{"compound": "(001) SrCa(O2)(OH)2 surface", "space_group": "P21/m, #11", "method": "r2SCAN meta-GGA", "valence band maximum below the vacuum level [eV]": 3.83}